diamond cubic Si (Fd-3m), Pd on Si's site, charge +1, spin 1/2, about C3v symmetry, nucleus: Si with 4 Si at 2.34 to 2.35 Å, 2.34 Å from the atom with the most spin, mean of 3 alike; r2SCAN on HSE06 geometries (remark: the isotropic part lacks core polarization); isotropic ²⁹Si hyperfine coupling a: 2.18 MHz; axial ²⁹Si hyperfine coupling b (A∥ = a + 2b): -1.47 MHz